crystal, space group, method, "softest optical mode frequency at the Γ point (r2SCAN, negative for an unstable mode) [1/cm]", "largest vibrational wavenumber at the Brillouin-zone centre (r2SCAN, LO shift omitted) [1/cm]", "lowest cell-doubling phonon frequency (r2SCAN, negative if imaginary) [1/cm]", "largest-magnitude imaginary frequency in the r2SCAN phonon spectrum (shown as negative, 0 if none) [1/cm]", maximum phonon energy ħω_max (r²SCAN) [1/cm], average phonon frequency (r2SCAN) [1/cm]
TiTa2B4, Immm, "r2SCAN, harmonic", 154, 863, 93, 0, 874, 449